Calculated properties

the reaction Ir(CH2CHCH2)3* → Ir(CH2CHCH2)2(CH2CCH2)* + H* on Ir(111) precovered with 7.4 O per nm², 1.61 nm² cell / r2SCAN+rVV10//rev-vdW-DF2 (remark: the same calculation in rev-vdW-DF2 missed its lab check on clean surfaces' barriers; the barrier may be far too high, as the path may not begin at the reactant's lowest pose; it binds differently on the clean surface) / energy of the transition state less that on the clean surface, both relative to the gas 0.43 eV
the reaction CH3CH2OH* → CH2CH2OH* + H* on Rh(111) precovered with 1.9 (EtCp) per nm², 1.57 nm² cell / r2SCAN+rVV10//rev-vdW-DF2 (remark: the same calculation in rev-vdW-DF2 missed its lab check on clean surfaces' barriers; the slab's lower magnetic state isn't used; it binds differently on the clean surface; the clean surface's cell may differ in width) / energy of the transition state less that on the clean surface, both relative to the gas 0.40 eV
reaction Ru(CH3)Cp(CO)2* → Ru(CH2)Cp(CO)2* + H* on Ru(0001) precovered with 10.1 O per nm², slab cell with a surface area of 1.59 nm² / RPBE//rev-vdW-DF2 (remark: the clean surface was searched harder than the layer; it binds differently on the clean surface) / energy of the transition state less that on the clean surface, both relative to the gas 1.92 eV
the reaction CH3CH(CH3)OH* → CH3CH(CH2)OH* + H* on Mo(110) precovered with 2.3 acac per nm², 1.75 nm² cell, acac: acetylacetonate / r2SCAN+rVV10//rev-vdW-DF2 (remark: the same calculation in rev-vdW-DF2 missed its lab check on clean surfaces' barriers; the layer has a lower arrangement that the search missed; the clean surface's cell may differ in width) / energy of the transition state less that on the clean surface, both relative to the gas 0.45 eV